1. Se58Ge27Sn15 glass: r2SCAN with HSE06's shift (remark: a learned potential made the glass; this method failed a lab check: Tauc gap, between like materials) computed Tauc bandgap Eg 1.26 eV
2. Al2O3–HfO2–Nb2O5 glass (41.8 mol% Al2O3, 50.7 mol% HfO2, 7.5 mol% Nb2O5): r2SCAN with HSE06's shift (remark: a learned potential made the glass) computed Tauc bandgap Eg 4.45 eV, refractive index at a wavelength of 633 nm 1.911
3. HfO2–SiO2–BaO–Al2O3 glass (69.1 mol% HfO2, 14.4 mol% SiO2, 13.4 mol% BaO, 3.1 mol% Al2O3): r2SCAN with HSE06's shift (remark: a learned potential made the glass) computed Tauc bandgap Eg 5.68 eV, refractive index at a wavelength of 633 nm 1.926
4. HfO2–SiO2–Sc2O3 glass (60.5 mol% HfO2, 31.4 mol% SiO2, 8.1 mol% Sc2O3): r2SCAN with HSE06's shift (remark: a learned potential made the glass) computed Tauc bandgap Eg 5.77 eV, refractive index at a wavelength of 633 nm 1.900
5. Te33Se28Ge25As14 glass: r2SCAN with HSE06's shift (remark: a learned potential made the glass; this method failed a lab check: Tauc gap, between like materials) computed Tauc bandgap Eg 0.894 eV
6. Si0.69Ca0.31O0.64N0.7 glass: r2SCAN with HSE06's shift (remark: a learned potential made the glass) computed Tauc bandgap Eg 4.84 eV, refractive index at a wavelength of 633 nm 1.822
7. Al2O3–PbO–SiO2 glass (48.1 mol% Al2O3, 37 mol% PbO, 14.8 mol% SiO2): r2SCAN with HSE06's shift (remark: a learned potential made the glass) computed Tauc bandgap Eg 4.16 eV, refractive index at a wavelength of 633 nm 1.839
8. ZrO2–La2O3–SiO2–HfO2 glass (43 mol% ZrO2, 16.3 mol% La2O3, 25.6 mol% SiO2, 15.1 mol% HfO2): r2SCAN with HSE06's shift (remark: a learned potential made the glass) computed Tauc bandgap Eg 5.56 eV, refractive index at a wavelength of 633 nm 1.966